Simulation summary

- SrLaMgNbO6 in I-4: GW (G0W0@r²SCAN) Z(VBM) 0.76, quasiparticle renormalization factor Z at the CBM 0.80
- Rb2PaF7 in C2/c: GW (G0W0@r²SCAN) Z(VBM) 0.77, quasiparticle renormalization factor Z at the CBM 0.75